Computed values

Compound  Symmetry  Functional  Remark  Magnetic moment per atom [Bohr magnetons per atom]
LiYVWO$_6$  #4  r2SCAN+U  -  0.00
theophrastite (nickel(II) hydroxide)  -  r2SCAN+U+rVV10  -  0.00
Na$_6$Ni$_3$Si$_{46}$  #200  HSE06  -  0.00
BeSiB$_2$P$_4$  #82  r2SCAN  -  0.00
WO$_3$ (tungsten(VI) oxide)  #168  HSE06  -  0.00
NaFe$_2$As$_2$  #139  r2SCAN  -  0.00
SiC (silicon carbide)  #173  r2SCAN  -  0.00
ZnGeSe3  C2221  r2SCAN+rVV10  -  0.00
Th6Mn23-type Zr$_6$Fe$_{23}$  -  r2SCAN  the magnetic order is undecided  1.74
K$_3$AgO  #221  r2SCAN  -  0.00
CsHf$_3$Bi$_4$Te  #191  r2SCAN  -  0.00
AgBeAuSiTe$_4$  #82  HSE06  -  0.00
CsCaLaNi$_6$P$_6$  #129  r2SCAN  -  0.00
CsGeSb  #62  r2SCAN  -  0.00
Ca$_2$NiN$_2$  #139  r2SCAN  -  0.00
Lu$_2$PdC$_3$  #129  r2SCAN  -  0.00
BaCuSbF  #129  r2SCAN+rVV10  -  0.00
Zr$_2$FeNiSb$_2$  #122  HSEsol  -  0.00
TaW$_2$B$_3$  #63  r2SCAN+D4  -  0.00
Ti$_5$GeN$_4$  #194  r2SCAN  -  0.00
MgAg$_6$Cd  #225  r2SCAN  -  0.00
RbBC$_4$N$_4$ (rubidium tetracyanoborate)  #88  r2SCAN  -  0.00
K3Na3CaMn12Ga4As12Te4  P-3m1  r2SCAN  -  0.00
Al2B2O  R-3m  PBEsol  -  0.00